Computed values

crystal; space group; case; functional; remark; result
ruthenium aluminide; Pm-3m; Ru randomly substituted for Al, 11.8 defects per 100 lattice sites, i.e. 24% of the Al sublattice, static lattice, directionally averaged; LDA + Kubo-Greenwood on PBEsol geometries; "not checked against measurements; run without spin, though such a defect may be magnetic"; "residual resistivity 128 μΩ cm; residual resistivity per defect concentration 11 μΩ cm per % of sites"
substitutional nitrogen impurity (N_O) in an amorphous oxide of Ga and Zn in the atomic ratio 1:5; -; on O site, pre-defect bond distances 1.82 Å to Ga and 1.96/2.02/2.38 Å to Zn; HSE06; "a learned potential made the glass; not checked against measurements, and a related check on crystals missed; a single hole may be bound too weakly; one site in one model"; "transition level below conduction band (+1/0) 1.32 eV; transition level below conduction band (0/-1) 1.04 eV; transition level above valence band (+1/0) 1.16 eV; transition level above valence band (0/-1) 1.43 eV"
wurtzite GaN doped with 16.7% La on the cation sites; -; (0001)-oriented film at -2% biaxial strain, single Ga40La8N48 special quasirandom structure, monodomain; r2SCAN; not checked against measurements; "elastic constant C11 279 GPa; elastic constant C12 146 GPa; elastic constant C13 110 GPa; elastic constant C33 306 GPa; elastic constant C44 62 GPa"
gas-phase reaction SnCl3(OiPr) → SnCl3(OH) + propene; -; -; ωB97M(2)//PBE0-D3(BJ); not checked against measurements; reaction enthalpy at 298 K 68.8 kJ/mol
the reaction Al(CH3CH(CH2)CH3)3Br* → Al(CH3CH(CH2)CH3)2Br* + CH3CH(CH2)CH3* on Al-terminated γ-TiAl(110); -; -; harmonic transition-state theory on r²SCAN+rVV10//rev-vdW-DF2; "the same calculation in rev-vdW-DF2 missed its lab check on barriers; no saddle was found on the path; the slab's lower magnetic state isn't used"; "log10 of the forward rate constant in s⁻¹ (200 °C) 7.6; log10 of the forward rate constant in s⁻¹ (300 °C) 8.8; log10 of the forward rate constant in s⁻¹ (400 °C) 9.6; log10 of the backward rate constant in s⁻¹ (300 °C, per site at unit coverages) 5.5"
titanium disilicide; Cmcm; oxygen displaced off-center from the silicon lattice site, Si (4c), 1NN: Si, 2.38 Å; r2SCAN; -; "relaxation volume (216-site supercell) 2.6 Å³; distance from the defect atom to the nearest Si atom 1.72 Å; displacement of the O defect atom from the center of its site 0.85 Å; Bader charge of the O defect atom -1.50 e"
Mo(CO)6 adsorbed on Si0.5Ge0.5(100)-(2×1), with one Cl on each dimer atom; -; coverage 0.82 per nm², intact; RPBE-D3//r²SCAN+rVV10; "not checked against measurements; one random arrangement of the alloy"; adsorption energy (negative if bound) -0.29 eV
COS adsorbed on bare monoclinic HfO2(-111); -; coverage 0.76 per nm², intact; r²SCAN+rVV10; -; "deformation energy of the surface 1.90 eV; deformation energy of the adsorbate 2.40 eV; interaction energy of the deformed adsorbate and surface -5.74 eV; nonlocal dispersion term of the adsorption energy -0.33 eV; zero-point energy change on adsorption 0.07 eV; highest harmonic wavenumber of the adsorbate 1443 cm-1"
hydrogen interstitial defect in amorphous In-Ga-Zn oxide of metal composition In:Ga:Zn = 1:4:1; -; 174-atom supercell, sample 4; DD-PBE0 + transition-state theory with r²SCAN prefactors; "a learned potential made the glass; the activation energy is too high, to judge by measurements"; "log10 of the defect's diffusivity in cm²/s (at 100 °C, Fermi level at the conduction band minimum, with trapping at charge -1) -26.5; log10 of the defect's diffusivity in cm²/s (at 200 °C, Fermi level at the conduction band minimum, with trapping at charge -1) -21.2; log10 of the defect's diffusivity in cm²/s (at 300 °C, Fermi level at the conduction band minimum, with trapping at charge -1) -17.7; log10 of the defect's diffusivity in cm²/s (at 400 °C, Fermi level at the conduction band minimum, with trapping at charge -1) -15.3"
the reaction Rh(C2H4)2(Cp)* → Rh(cyclo[CCHCHCHCH])(C2H4)2* + H* on Rh(111) precovered with 12.7 H per nm²; -; 1.57 nm² cell; harmonic transition-state theory on RPBE//rev-vdW-DF2; "may be too fast, as any rise to the separated fragments isn't counted; the reactant is unbound in this method, so this means little"; "log10 of the forward rate constant in s⁻¹ (200 °C) 10.1; log10 of the forward rate constant in s⁻¹ (300 °C) 10.5; log10 of the forward rate constant in s⁻¹ (400 °C) 10.8"
Ta_5 cluster on the bare buckled-dimer Si(100) surface in its p(2×2) cell; -; lowest-energy structure lying parallel to the surface; r²SCAN+rVV10; "an atom lies within the surface; the flat form isn't level"; "shortest Ta-Ta distance within the cluster 2.76 Å; shortest distance to a surface Si atom 2.48 Å; net Bader charge on the cluster 2.64 e; net Hirshfeld spin moment on the cluster 0.8 μB; adhesion energy against the free cluster frozen in this shape (positive if bound) 16.95 eV"
clean Ru(0001) surface; -; reaction TiBr4 → TiBr3* + Br*, supercell area 1.01 nm², p_gas = 10 Pa; transition-state theory on optB88-vdW//r²SCAN+rVV10; "r2SCAN+rVV10 missed its lab check on sticking probabilities; a higher saddle may lie on the way; other bonds change too; the adsorbed molecule has a nearly broken bond"; "Arrhenius activation energy of the reaction from the adsorbed state (250 °C) 0.05 eV; log10 of the rate constant of the reaction from the adsorbed state in s⁻¹ (250 °C) 12.1; log10 of the forward rate per site in s⁻¹, ignoring the reverse reaction (250 °C) 4.1"